Computed values

1. CHCH<sub>2</sub>CH<sub>2</sub>C/Ru(0001): rev-vdW-DF2 shortest C–Ru bond length between adsorbate and surface 2.01 Å, shortest H–Ru bond length between adsorbate and surface 1.84 Å, largest C-C bond length inside the adsorbate 1.55 Å, longest C-H bond length in the adsorbate 1.21 Å